DFT results

monoclinic ZnAu₆Hf (C2/m)
functional: HSE06
calculated band gap: 0.00 eV

La3YIn (Cmcm)
functional: r2SCAN
elastic constant (C11): 54.5 GPa
elastic constant (C12): 31.5 GPa
elastic constant (C13): 22.4 GPa
elastic constant (C22): 53.5 GPa
elastic constant (C23): 21.1 GPa
elastic constant (C33): 59.3 GPa

orthorhombic MoZnPoO₆ (P2₁2₁2)
functional: r²SCAN+rVV10
formation energy: -1.71 eV per atom

rhombohedral Bi₄Rh₂Mg (R3̄m)
functional: r²SCAN+rVV10
mean Bader basin volume (Mg): 6.9 Å³
mean Bader basin volume (Rh): 21.7 Å³
mean Bader basin volume (Bi): 29.5 Å³